Calculations on a full inhibitor layer of acetic acid (bound by AcOH + OH* → C2H3O2* + H2O) on amorphous TiO2 with 4.1 OH per nm² (1.46 nm² cell, 4.1 molecules per nm²) with rev-vdW-DF2//r2SCAN+rVV10 (remark: r2SCAN+rVV10 missed its lab check on layers' densities and losses; one patch of a glass that a learned potential made) yield an average energy change of the reaction per molecule of -0.18 eV and a ΔEr of re-attaching the weakest-held molecule of -0.20 eV.
With PW6B95-D3(BJ)//ωB97X-D3(BJ), we obtain for the gas-phase ligand exchange RuF5 + SiH2Cl2 → RuClF4 + SiH2ClF (remark: not checked against measurements) an enthalpy of activation at 298 K relative to the separated reactants on the quartet path of -58.4 kJ/mol.
Calculations on a Ga atom (bonded to 5 O; 3.83 Å from the defect) at interstitial H (charge -1; as H on metal; nearest metals Zn at 1.9 Å, In at 1.9 Å, Ga at 2.6 Å, In at 2.8 Å and Zn at 2.8 Å) in amorphous 1:3:2 indium-gallium-zinc oxide with r2SCAN meta-GGA (remark: not checked against measurements; a learned potential made the glass; usually not the lowest form at this charge; includes a lasting rearrangement of the glass; without the cell's charged background, about 0.2 eV higher per unit of positive charge; with the core hole its sign may differ) yield a Ga 1s BE shift (initial state only) vs. mean Ga BE of the defect-free film of -0.13 eV and an initial-state chemical shift of the Ga 1s XPS binding energy from the same atom's defect-free value of 0.07 eV.
With DFT (PBEsol), we obtain for wurtzite ZnO with Cd on 4.17% of the cation sites (stress-free, one quasi-random Zn46Cd2O48 cell, lowest unconstrained path found for polarization reversal in 48 formula units) (remark: not checked against measurements) an energy barrier for polarization reversal of 56.7 meV per formula unit.
Calculations on an orthorhombic (Pca2_1) Hf0.5Zr0.5O2(001) ferroelectric capacitor with Mo(110) electrodes at zero bias (8 cation planes thick, ordered alloy, bcc Mo strained to fit the film, abrupt single-domain model, polarization counted from cubic fluorite, with 1/2 O removed for each outermost cation at its top interface, at the bottom electrode) with r2SCAN+rVV10 (remark: this method missed its lab check; includes any change in the interface's bonding) yield a Φn(P away from electrode) − Φn(P toward electrode) of 0.13 eV, a thick-film-scaled ΔΦB for electrons (P away from electrode − P toward electrode) of 0.14 eV and an effective screening length of 0.012 angstrom.
Calculations on a Zn atom (bonded to 4 O; 2.28 Å from the defect) at interstitial H (charge -1; as a hydroxyl; nearest metals Zn at 2.3 Å, Zn at 2.4 Å, Zn at 2.5 Å, Zn at 2.7 Å and Zn at 2.9 Å) in amorphous In-Zn mixed oxide with a molar In-to-Zn ratio of 1:3 with HSE06 on r2SCAN geometries (remark: such values missed their lab check; a learned potential made the glass; it may ionize in a larger cell; metals trap two of the electrons, and in HSE06 such forms are almost never as stable as charge +1; includes a lasting rearrangement of the glass) yield a ⁶⁷Zn quadrupole coupling C_Q (eQV_zz/h) of -17.7 MHz.
Calculations on lanthanum palladium antimonide (LaPd2Sb2) (P4/nmm) (at the r2SCAN equilibrium geometry) with r2SCAN+SOC yield a (ρ₀λ)_a, constant mean free path of 18.5 ×10⁻¹⁶ Ω m², a ρ₀λ product along c (constant mean free path approximation) of 35.4 ×10⁻¹⁶ Ω m² and a ρ×λ figure of merit (constant mean free path, from the isotropic average of the conductivity tensor) of 22.0 ×10⁻¹⁶ Ω m².
With HSE06-D3(BJ)//r2SCAN+rVV10, we obtain for the reaction O-TaCl4* + H → O-TaCl3* + HCl (ligand's removal by a hydrogen atom; following O-H* + TaCl5 → O-TaCl4* + HCl; the grafted Ta is bonded to one O and one OH of the surface) on α-cristobalite SiO2(101) surface with 4.9 single silanol groups/nm² (slab area 1.63 nm² per cell) (remark: not checked against measurements) an energy of the separated products relative to the separated reactants of -0.99 eV, a pre-desorption reaction energy E_rxn (vs. separated reactants) of -0.97 eV and a ΔE_des (gaseous product) of -0.02 eV.